DFT results

Al₆InSb₇ (R3m), V_Al⁰ center (site 6 of 6), 42-atom cell, from the pure elements
functional: HSE06 hybrid DFT
remark: doubtful: it includes the strain energy of another functional's geometry
E_f: 3.50 eV

Pd3NiGe4 (Pm), neutral Pd vacancy (site 2 of 3), 32-atom cell, from the pure elements
functional: DFT (PBEsol)
E_f: 1.53 eV

CHfRuW (P6̄m2), V_W⁰ center, 32-atom cell, from the pure elements
functional: r2SCAN+SOC
E_f: 3.52 eV

PtSSe (P3m1), S_Se⁰ center (site 1 of 3), 36-atom cell, from the pure elements
functional: SevenNet-0 (machine-learned potential)
remark: doubtful: it includes the strain energy of another functional's geometry
E_f: -0.04 eV

AgPt₂Sc (I4/mmm), V_Sc⁰ center, 32-atom cell, from the pure elements
functional: HSE06 hybrid DFT
remark: doubtful: it includes the strain energy of another functional's geometry
E_f: 4.79 eV

Y4Sb3S (Cmmm), neutral Y interstitial, 32-atom cell, from the pure elements
functional: r2SCAN meta-GGA
E_f: 3.48 eV

CoNi7 (P-6m2), neutral Ni vacancy (site 2 of 3), 24-atom cell, Ni-rich
functional: optPBE-vdW
remark: doubtful: it includes the strain energy of another functional's geometry
E_f: 1.11 eV

ordered In₀.₂₅Ga₀.₂₅Al₀.₅P (Pmm2), Alᵢ⁰ center, 64-atom cell, from the pure elements
functional: DFT-LDA
remark: doubtful: it includes the strain energy of another functional's geometry
E_f: 2.25 eV

F₆Hg₂Nb (P3̄1m), V_Hg⁰ center, 27-atom cell, from the pure elements
functional: DFT-LDA
remark: doubtful: it includes the strain energy of another functional's geometry
E_f: 0.36 eV

SSnTe (Imma), V_Te⁰ center, 36-atom cell, from the pure elements
functional: PET-OMat-S (machine-learned potential)
E_f: 0.48 eV

MnO₆Sr₂W (P2₁/c), V_Sr⁰ center, 40-atom cell, from the pure elements
functional: r2SCAN+rVV10
remark: not the ground state
E_f: 5.69 eV

Ge₂Si₆TaTi₃ (C222), V_Ti⁰ center (next to 4 Ge and 6 Si), 48-atom cell, from the pure elements
functional: r2SCAN meta-GGA
E_f: 3.56 eV

PbS₂SeSn₂ (P2₁), Pb_Se⁰ center, 24-atom cell, from the pure elements
functional: SevenNet-l3i5 (machine-learned potential)
E_f: 2.27 eV

AlAsIn₂Sb₂ (P3m1), V_Sb⁰ center (site 3 of 4), 36-atom cell, from the pure elements
functional: DFT (PBEsol)
remark: doubtful
E_f: 2.71 eV

Cu₄S₃Tl (P4/mmm), S_Tl⁰ center, 32-atom cell, from the pure elements
functional: r2SCAN meta-GGA
E_f: 1.92 eV

As₂CaLaPd₂ (P3̄m1), V_Ca⁰ center, 24-atom cell, from the pure elements
functional: PET-OMAD-S (machine-learned potential)
E_f: 4.18 eV